First-principles data

vanadium titanium carbide VTi5C6 [C2/m, No. 12], (100) in-plane biaxial strain of +0.75% / GFN1-xTB (tight binding) / atomic volume 10 Å3/atom
intermetallic Zr4Pt2NiPd [Pm, No. 6] / rev-vdW-DF2 / D(E) averaged from about 0.2 eV below to about 0.2 eV above E_F 0.795 states/eV per atom
intermetallic Zr2TaMn3 [P4/mmm, No. 123], uniaxial [001] strain of +1.6%, laterally clamped / r2SCAN / magnetic moment 0.9 μB per atom
chromium vanadium zinc nitride CrV2ZnN [P4/mmm, No. 123], with the lattice vectors of CrFe2ZnN / PBEsol / D(E) averaged from about 0.2 eV below to about 0.2 eV above E_F 1.230 states/eV per atom / G_Hill 85.13 GPa / isotropic Young's modulus in the Voigt–Reuss–Hill (VRH) scheme 235.8 GPa / C11 564.8 GPa / C12 315.8 GPa / C13 221.4 GPa
SrCo3B [Imma] / MACE-MPA-0 (machine-learned potential) (remark: without LO-TO splitting) / highest phonon wavenumber at q = 0 (without LO–TO splitting) 562 cm-1
intermetallic ScPd2Cd [Fm-3m, No. 225] / PET-MAD-S 1.6 (machine-learned potential) / atomic volume 17 Å3/atom
C14H6Mn2O6 [P-1, No. 2], at a pressure of 6 GPa / HSE06+D3 (remark: doubtful) / m_h* (harmonic average over directions) 7.311 m_0
SnSi3O8 [C2, No. 5] / LDA (remark: doubtful) / m_h* (harmonic average over directions) 4.154 m_0
K4Cs2I5Br [Amm2, No. 38], +1.8% shear, axes [001] and [010] / r2SCAN / m_e* 0.37 m_0
barium gold antimonide BaAu4Sb2 [R-3m, No. 166] / PET-MAD-S 1.6 (machine-learned potential) / atomic volume 25 Å3/atom
intermetallic Au4CuBi4 [I-42m, No. 121] / HSEsol / atomic volume 23 Å3/atom
tetragonal Zn3P2, (001) in-plane biaxial strain of -1% / revPBE0 / calculated direct band gap 1.831 eV; vs measured: unstrained Zn3P2 (tetragonal, P42/nmc): band gap 1.5 eV (direct)
strontium sulfide SrS3 [Aea2, No. 41], (001) in-plane biaxial strain of +1.2% / LDA / calculated direct band gap 0.930 eV
NiAgIn4 [P4/mmm] / SevenNet-l3i5 (machine-learned potential) (remark: without LO-TO splitting) / highest phonon wavenumber at q = 0 (without LO–TO splitting) 147 cm-1
magnesium titanium oxide MgTiO3 [R32, No. 155], R32 ordering, 12% unlike pairs / SCAN+rVV10 (remark: doubtful: it includes the strain energy of another functional's geometry) / ΔH_f -3.2 eV atom⁻¹; vs measured: MgTiO3 (R-3): formation enthalpy -1571.1 kJ/mol (298 K)
manganese chromium titanium sulfide Mn2CrTiS6 [R3, No. 146] / PBEsol (remark: not the ground state) / magnetic moment 0.6 μB per atom